Simulation summary

As measured, unstrained SnSe2 (CdI2 type (C6), P-3m1) has a band gap of 1.0 eV (indirect). Within DFT-HSE06, tin diselenide (No. 122) (-3% uniaxial strain parallel to [110]) is found to have a calculated bandgap of 2.27 eV.
Cd2SeTe (P3m1) was studied in DFT-r2SCAN, where its bulk modulus B0 equals 44 GPa.
Within r²SCAN+SOC, IrAg5 (Cmmm) is found to have an electronic density of states near the Fermi level (within about 0.2 eV) of 0.492 states/eV per atom.
Within DFT-PBEsol, Ba2LaTaO6 (No. 148) (remark: without LO-TO splitting) is found to have a highest optical phonon frequency at Γ of 773 1/cm.
B3NP2 (No. 44) (+2.4% uniaxial strain parallel to [001]) was studied in DFT-r2SCAN, where its lowest zone-center optical phonon frequency (negative if imaginary) equals 308.9 1/cm, its isotropic average of the lattice thermal conductivity tensor at 300 K equals 85.33 W/(m K) and its isotropic average of the lattice thermal conductivity tensor at 300 K in the absence of isotopic disorder equals 89.60 W/(m K).
Within DFT-PBEsol, Ga3AlPN3 (Pm) (+0.8% uniaxial strain along [100]) is found to have a lowest zone-center optical phonon frequency (negative if imaginary) of 92.21 1/cm.
Within DFT-PBEsol, Hg3Zn5S5Se3 (P3m1) (remark: without LO-TO splitting) is found to have a highest optical phonon frequency at Γ of 323 1/cm.
Zr2Pt2S2Te3Se3 (Cm) was studied in MS-PBEl (remark: doubtful: it includes the strain energy of another functional's geometry), where its energy of mixing ΔE_mix (reference states: ZrPtSSe3 and ZrPtSTe3, both in space group Pm) equals 25.77 meV atom⁻¹.